Calculated properties

crystal, space group, case, theory, "σ (uniaxial, tension positive) [GPa]"
Ga3AlAs4, "Cm, #8", "+4.5% uniaxial strain along [001], other dimensions held", GGA-PBEsol, 4.939